Calculated properties

| crystal | space group | case | method | result | measured |
|---|---|---|---|---|---|
| AgAuAl2O4 (silver gold aluminum oxide) | P-6m2 | - | PBEsol+D3 | average electron effective mass 0.52 m_e | - |
| NaMgSb (sodium magnesium antimonide) | P4/nmm | - | HSE06 hybrid DFT | calculated E_g 1.59 eV | - |
| zinc-blende MgSe | F-43m | -1.2% biaxial strain in the (111) plane | DD-r²SCANH | calculated lowest direct band-gap energy E_dir 4.601 eV | unstrained MgSe (zinc blende, F-43m): band gap = 4.05 eV (300 K) |
| Hf4N | Pm-3m | - | r²SCAN+SOC | electronic DOS in a window of about ±0.2 eV centered on the Fermi energy 0.850 states/eV per atom | - |